Crystal; Case; Method; Remark; Result
amorphous indium zinc oxide with an atomic In:Zn ratio of 1:2; "Zn atom (bonded to 5 O; 2.45 Å from the defect) at interstitial H (charge +1; as a hydroxyl; nearest metals Zn at 2.4 Å, Zn at 2.5 Å, Zn at 2.6 Å, In at 2.7 Å and Zn at 3.0 Å)"; HSE06 on r2SCAN geometries; "such values missed their lab check; a learned potential made the glass"; ⁶⁷Zn quadrupole coupling constant (C_Q) 16.8 MHz
wurtzite-phase Al₀.₆₇Sc₀.₃₃N(0001) layer between two molybdenum (110) contacts held at the same potential; 8 cation planes thick, ordered alloy with zigzag chains of the rarer cation, bcc Mo strained to fit the film, abrupt single-domain model, with Pt in place of the metal of the electrode's first plane at its top interface, polarized away from the top interface; HSE06 band edges on the r2SCAN+rVV10 line-up; "this method missed its lab check; an electrode reconstructed"; "EC − EF at the interface that the polarisation points away from 2.23 eV; Schottky barrier for electrons ΦBn (P toward the contact) 1.68 eV; hole barrier Φh at the interface with negative bound polarization charge 1.84 eV; hole barrier Φh at the interface with positive bound polarization charge 2.39 eV"